Computed values

β-Ga2O3 (C2/m) with Ce on 1.67% of the Ga sites (6.3×10²⁰ cm⁻³) (periodic array of neutral dopants, site beside 6 O, at the undoped r2SCAN lattice, no spin-orbit coupling) was studied in TASK on r²SCAN geometries (remark: not checked against measurements; dopant states pin the Fermi level, so the carrier count is an estimate), where its mean energy of the second-lowest majority-spin Ce f level in the conduction band (above the valence band edge) equals 5.60 eV, its bottom of the second-lowest majority-spin Ce f level in the conduction band (above the valence band edge) equals 5.44 eV, its top of the second-lowest majority-spin Ce f level in the conduction band (above the valence band edge) equals 5.70 eV, its filling of the second-lowest majority-spin Ce f level in the conduction band equals 0.0 % and its share on Ce of the second-lowest majority-spin Ce f level in the conduction band equals 93 %.